Calculated properties

## initially bare anatase TiO2(101), after replacing 2.6 O per nm² by S, 1.16 nm² cell
r²SCAN+rVV10 results
remark: from a provisional projection
⟨ICOHP⟩ of S–Ti bonds, added S bound to 2 Ti: -4.29 eV
mean ICOBI per S–Ti bond, added S with 2 Ti neighbours: 1.03